KNb24C12O8 (P-3m1) was studied in r2SCAN meta-GGA, where its volume equals 14.4 Å³ per atom.